Calculated properties

a shorted FeCAP made of (111)-oriented Pca21 ZrO2 and Ru(0001) electrodes (6 cation planes thick, hcp Ru strained to fit the film, abrupt single-domain model, polarization counted from cubic fluorite, polarized from bottom to top, with one O vacancy just above cation plane 1 from the bottom (by its place in the cubic fluorite), on a site that is fourfold in the bulk, one per 46 Å², neutral cell) was studied in LDA on r2SCAN+rVV10 geometries (remark: not checked against measurements; includes a local reversal of the film's polarization), where its energy of vacancy formation (uncorrected, O2 reservoir at 0 K) equals 4.95 eV.

gaseous RuO2Br2 (name: dibromodioxoruthenium) was studied in G0W0@ωB97X-D3(BJ)//ωB97X-D3(BJ) (remark: not checked against measurements), where its negative of the energy of occupied level 1 relative to vacuum, counted from the highest, degenerate levels grouped equals 10.1 eV, its negative of the energy of occupied level 2 relative to vacuum, counted from the highest, degenerate levels grouped equals 10.7 eV, its negative of the energy of occupied level 3 relative to vacuum, counted from the highest, degenerate levels grouped equals 11.1 eV, its negative of the energy of occupied level 4 relative to vacuum, counted from the highest, degenerate levels grouped equals 11.5 eV, its negative of the energy of occupied level 5 relative to vacuum, counted from the highest, degenerate levels grouped equals 12.8 eV and its negative of the energy of occupied level 6 relative to vacuum, counted from the highest, degenerate levels grouped equals 13.0 eV.

Within r2SCAN, Ta solute atom in the Σ7 (321)/[-111] symmetric tilt GB in face-centred cubic Cu (one impurity atom per 0.96 nm²) (remark: not checked against measurements) is found to have a free surface segregation energy E_seg (bulk Cu substitutional reference, most stable site on either fracture surface, exothermic negative) of -0.49 eV.

AsH3 on an a-Al2O3 slab with a surface density of 7.2 F per nm² (non-dissociative adsorption, θ = 0.90 nm⁻²) was studied in rev-vdW-DF2//r2SCAN+rVV10 (remark: not checked against measurements; one small patch, and a learned potential made the glass; the surface is metastable, as it has a lower form), where its electronic adsorption energy ΔE_ads, exothermic negative equals -0.62 eV.

the reaction SiCl* → Cl* + Si* on Si-terminated TaSi2(10-12) precovered with 11.8 Si per nm² (A = 1.53 nm²) was studied in rev-vdW-DF2 (remark: this method missed its lab check on clean surfaces' barriers; the surface itself rearranges; the layer rearranges into a higher form than its reference, and a lower one may exist), where its forward barrier E_a,fwd, referenced to the adsorbed reactant equals 0.79 eV, its E_TS − E(separately adsorbed products) equals 1.07 eV and its TS energy shift, covered minus clean surface, gas-referenced equals 0.34 eV.

Within LAK on r2SCAN geometries, an In atom (bonded to 4 O and 1 H; to 5 O without the defect; 1.92 Å from the defect) at interstitial H (charge -1; as H on metal; nearest metals Ga at 1.8 Å, In at 1.9 Å, Ga at 2.8 Å, Ga at 3.0 Å and Zn at 3.2 Å) in amorphous In-Ga-Zn oxide (In:Ga:Zn = 1:4:1) (remark: such values missed their lab check, which had only other elements; a learned potential made the glass; usually not the lowest form at this charge) is found to have a ¹¹⁵In nuclear quadrupole coupling constant (C_Q) of 156 MHz.

Within HSE06 on r2SCAN geometries, boron-doped diamond (Fd-3m, 0.781% of C sites substituted, 1.4×10²¹ cm⁻³) (neutral dopants arranged periodically, fixed undoped r2SCAN cell, without spin-orbit interaction) (remark: not checked against measurements) is found to have an energy shift of the top of the valence band on doping, with the cores of the host atoms lined up of 0.226 eV, a spectral weight P_Km(k) of the valence band edge state of 94 %, a B character at the top of the valence band of 3.2 %, an energy shift of the bottom of the conduction band on doping, with the cores of the host atoms lined up of 0.063 eV, a Bloch spectral weight of the CB edge of 99 % and a B share of the CB edge of 0.4 %.

H_i in a-In-Sn-Zn-O (In:Sn:Zn = 1:1:1) (mean of O bonded to 3 In and 1 Zn) was studied in r2SCAN (remark: a learned potential made the glass; not checked against measurements), where its E − ⟨E⟩ over O sites at q = +1 equals -0.04 eV.

gaseous Mo(NH2)Cl3 was studied in ωB97X-D3(BJ), where its permanent dipole moment equals 3.62 D.

An O atom (neighbours Ga at 1.77 Å (which has 4 O), In at 2.13 Å (4 O), In at 2.14 Å (6 O); 2.95 Å from the defect) at an O vacancy (charge 0; the missing O was bonded to 3 Ga; nearest metals Ga at 1.5 Å, In at 2.2 Å, Ga at 2.8 Å, Ga at 2.9 Å and Ga at 3.4 Å) in non-crystalline In-Ga oxide of metal composition In:Ga = 1:2 was studied in LAK on r2SCAN geometries (remark: such values missed their lab check; a learned potential made the glass), where its ¹⁷O quadrupolar coupling constant C_Q equals 4.06 MHz and its quadrupole asymmetry parameter η equals 0.74.

Within optB88-vdW//rev-vdW-DF2, Co(CH2CHCH2)(CO)3(ads) → Co(CO)3(ads) + CH2CHCH2(ads) on CoSi2(111) (Si termination, H precoverage 8.1 nm⁻²) (A = 1.49 nm²) (remark: the same calculation in rev-vdW-DF2 missed its lab check on clean surfaces' barriers; the layer has a lower arrangement that the search missed; a lower path may have been missed) is found to have a forward barrier E_a,fwd, referenced to the adsorbed reactant of 0.49 eV.

The removal of one surface atom as SrF2(g) on tetragonal SrTiO3(001) with SrO termination, initially bare, after exchange of 5.0 O/nm², each for 2 F (cell area 1.21 nm²) was studied in r2SCAN+rVV10 (remark: not checked against measurements; a rebuilt layer, which a real surface needn't reach; an upper bound), where its ΔE_rem (minimum over sites found, any ligands supplied by the surface) equals 5.25 eV.

Dissolved Sn in Nb4N3 (space group I4/mmm) (rich limits set by the pure elements or spontaneous vacancies, ignoring other compounds) was studied in optB86b-vdW on r2SCAN geometries (remark: not checked against measurements), where its equilibrium E_a for interstitial diffusion from the ground-state site, Nb-rich equals 5.86 eV and its equilibrium E_a for interstitial diffusion from the ground-state site, N-rich equals 7.87 eV.

CCCHCC(a) → CCHCC(a) + C(a), RuAl(110), Al/Ru termination was studied in RPBE//rev-vdW-DF2, where its forward barrier E_a,fwd, referenced to the adsorbed reactant equals 1.64 eV.

Within r2SCAN+rVV10, one palladium atom adsorbed on a 1T-phase SnS2 monolayer (no chemical reaction with the support) (remark: this method missed its lab check) is found to have a single-atom adsorption strength relative to the gas-phase atom (higher = more strongly bound) of 3.59 eV.

a Ga vacancy near the interface of SiO2 on the polar faces of Al0.25Ga0.75N (0.8 Å into the Al0.25Ga0.75N from interface 1, the metal face, (0001), of Al0.25Ga0.75N against SiO2, at a site bonded to 3 N + 1 O) was studied in TASK (remark: one site in one model; a metastable level in HSE06; includes a wider rearrangement of the stack; not converged with the cell's size; the same calculation in HSE06 missed its lab check), where its Fermi level position above the Al0.25Ga0.75N VBM where the stable charge state changes between 0 and -1 equals 1.61 eV and its Fermi level position above the Al0.25Ga0.75N VBM where the stable charge state changes between -1 and -2 equals 1.08 eV.

CH3 on Si-terminated PtSi(011) (cell axes b < a < c) pre-covered with 6.3 Cl/nm² (A = 1.58 nm²) was studied in rev-vdW-DF2 (remark: the surface itself rearranges), where its shortest C–Si bond length between adsorbate and surface equals 1.88 Å and its C–H bond length in the adsorbate equals 1.10 Å.

Within HSE06, a C vacancy with added 2 H near the interface of nitrided SiO2 on the polar faces of 4H-SiC (3.8 Å into the 4H-SiC from interface 1, the Si face, (0001), of 4H-SiC against nitrided SiO2) (remark: one site in one model; shallow levels aren't counted) is found to have a stable charge state q at E_F = E_V (4H-SiC) of 2 e and a q at E_F = E_CBM (4H-SiC) of -2 e.

Within r2SCAN, the O recoil in HfO2 (m-phase (baddeleyite, a < b < c, β = 99°), PKA coordinated by 3 Hf, 192 atoms, T = 0 K, recoil along [0.56 1 0.7] at 55° to a bonded-neighbour direction, passing 0.8 Å from the O atom 2.7 Å downrange, one trajectory, E_PKA = 35.7 eV) (remark: not checked against measurements) is found to have a highest potential energy of any trajectory frame, referenced to the ideal crystal of 24.87 eV.

the reaction TaCl* → Ta* + Cl* on Al-terminated Al3Ta(110) precovered with 8.6 C per nm² (A = 1.4 nm²) was studied in r2SCAN+rVV10//rev-vdW-DF2 (remark: the same calculation in rev-vdW-DF2 missed its lab check on clean surfaces' barriers; the surface itself rearranges; the layer has a lower arrangement that the search missed; the saddle has no imaginary mode on a rigid slab; may include a further rebuilding of the surface), where its forward barrier E_a,fwd, referenced to the adsorbed reactant equals 1.05 eV.

Within r2SCAN with a full core hole, an O atom (neighbours Zn at 1.84 Å (which has 4 O), Zn at 1.96 Å (4 O), Zn at 2.00 Å (5 O), In at 2.54 Å (5 O)) in non-crystalline In-Zn oxide of metal composition In:Zn = 1:5 (undefected host, quenched structure no. 2, broadening width 1 eV, energies corrected to reproduce the experimental peak in ZnO) (remark: not checked against measurements; a learned potential made the glass) is found to have an absolute height of the 1st of 4 peaks in the oxygen K-edge absorption spectrum of 0.74 Mb, an absolute height of the 2nd of 4 peaks in the oxygen K-edge absorption spectrum of 1.00 Mb, a σ_abs at the 3rd of 4 O K-edge peaks of 0.50 Mb and an O K-edge absorption cross section at the 4th of 4 peaks of 0.39 Mb.

an extra Br atom in amorphous Ti42Si8N50 (in one cell, at the most stable site, with nearby atoms Ti 2.53, Ti 2.61, Ti 2.65, N 2.80, Ti 2.81 Å away, without zero-point energy) was studied in r2SCAN (remark: not checked against measurements; the glass itself settled at a site, which makes this unsure; a cell of the glass isn't fully settled; a most stable site has a host atom moved to another place, and a lower one may have been missed; a learned potential made the glass), where its solution energy E_s per dissolved atom at the energetically preferred site, from Br2 gas equals -1.52 eV.

Within RPBE//r2SCAN+rVV10, the etch step (*Ge)GeF3 + F(g) → *Ge• + GeF4(g) (F• breaking the last Ge-Ge back bond; once the site has reacted with 2 HF) on Ge(111) with a full layer of H, one on each top Ge atom (cell area 1.25 nm²) (remark: r2SCAN+rVV10 missed its lab check on barriers; its electronic state is in doubt; no saddle was found; semilocal DFT tends to lower or remove radicals' barriers) is found to have a max_(i<j) (E_j − E_i) along the reaction path, including desorption of 0.00 eV.

Within r2SCAN, diffusion of interstitial Mo in wurtzite GaN (space group P6_3mc) (path: the lowest for long-range travel within one plane, charge +2) (remark: not checked against measurements) is found to have a migration barrier of 1.36 eV.

Within r2SCAN+rVV10 on r2SCAN geometries, (10-10) cleavage with Pt replacing Ta atoms at the fracture plane in hexagonal TaN (space group P-6m2) (WC prototype, Pt coverage 2.95 nm⁻², i.e. 1 Pt per 4 primitive in-plane cells, charge-neutral supercell, cut through an interplanar gap of 1.70 Å, one face N-terminated and the other Ta-terminated) (remark: not checked against measurements; r2SCAN probably overstates the clean faces' magnetism; the clean faces are a reconstruction, which may need heat to form) is found to have a change in relaxed ideal work of fracture per Pt atom (energy at the new surface minus that in the bulk, negative if embrittling) of -1.74 eV, a relaxed (W_sep − W_sep,pure)/W_sep,pure of -16.7 % and a relaxed W_sep (total for the two surfaces) of 4.11 J/m².

The band of the Si-O stretch of OH bonded to Si (mixed with the bend of OH bonded to Si; motion of the slab's own bonds; the higher in wavenumber of 2 such; 4 modes per cell) on (101) surface of α-cristobalite SiO2 with 4.9 Q³ silanols/nm² (simulation cell of 1.6 nm²) was studied in HSE06-D3(BJ) (remark: such values missed their lab check in r2SCAN+rVV10), where its ω_harm (intensity-weighted mean) equals 961 cm-1.

The reaction Y* + 3 F* + 2 SiH4(g) → Y vacancy + YH2F(g) + 2 SiH3F(g) at a top Y atom (originally bonded to 3 O and 3 F) on bixbyite-structure Y2O3(111) fluorinated to 3.1 F per nm² (cell area 1.94 nm²) was studied in rev-vdW-DF2//r2SCAN+rVV10 (remark: r2SCAN+rVV10 missed its lab check on which materials etch), where its energy of the overall reaction per atom removed equals 10.49 eV.

B diffusion into the Si-terminated NiSi2(111) surface (B areal density 2.0 nm⁻², from the energetically preferred site in the top 2.58 Å to that 2.58–5.16 Å below the surface) was studied in RPBE + harmonic transition-state theory on rescaled rev-vdW-DF2 geometries and vibrations (remark: not checked against measurements; a host atom moved far off its site; metastable, as a structure with a displaced host atom lies lower; a lower minimum on the outer side makes the barrier from there higher; the saddle leads to a state with a displaced host atom), where its decadic logarithm of the 200 °C rate coefficient in s⁻¹ equals 4.2, its decadic logarithm of the 300 °C rate coefficient in s⁻¹ equals 5.8 and its decadic logarithm of the 400 °C rate coefficient in s⁻¹ equals 6.8.

an adsorbed Hf monomer at a type-B step (triangular microfacet) on Al(111) was studied in RPBE (remark: the adatom is metastable, as it's lower once it enters or rearranges the surface), where its adatom energy at the step bottom relative to the terrace equals -1.130 eV.

A Ga atom (in C2H6GaO; bonded to O and C, and to 2 O of the surface) of the adsorbed product of the step O-GaEt2* + H2O → O-GaEt(OH)* + C2H6 (earlier: GaEt3 binds at O-H and loses Et as C2H6) on hydroxylated β-Ga2O3(010) at a terminal OH coverage of 5.8 nm⁻² and a bridging OH coverage of 5.8 nm⁻² (coverage = 0.73/nm2) was studied in PBEsol ΔSCF on r2SCAN+rVV10 geometries (remark: its lab check passed, but had no case like this; its calibration, in a metal, may not carry over; the product may have lower forms), where its BE(Ga 2p3/2) relative to E_vac of the surface prior to adsorption (single-line experimental calibration) equals 1122.63 eV.

Ni_{Si} in zinc-blende Si0.5Ge0.5 (an ordered alloy, charge -2, spin 1, about C3v symmetry, nucleus: Ge with 1 Ni at 2.33 Å and 3 Si at 2.37 Å, 2.33 Å from the atom with the most spin) was studied in PBEsol on HSE06 geometries (remark: not a gapped ground state in this method), where its Voronoi spin population of the atom equals 0.090 electrons.

Within r2SCAN ΔSCF, an O atom (neighbours Ga at 1.91 Å (which has 3 O), Ga at 1.99 Å (5 O), Zn at 2.02 Å (4 O), In at 2.29 Å (5 O); 2.67 Å from the defect) at an O vacancy holding one H (charge -1; as H on metal; the missing O was bonded to 2 In, 1 Ga and 1 Zn; nearest metals In at 2.1 Å, Zn at 2.1 Å, Ga at 2.3 Å, In at 2.9 Å and Ga at 3.4 Å) in a-In–Ga–Zn–O with cation ratio In:Ga:Zn = 2:3:1 (remark: not checked against measurements; a learned potential made the glass; it may ionize in a larger cell; metals trap two of the electrons, and in HSE06 such forms are almost never as stable as charge +1; without the cell's charged background, about 0.2 eV higher per unit of positive charge) is found to have an E_B(O 1s) − ⟨E_B(O 1s, defect-free film)⟩ of -0.24 eV.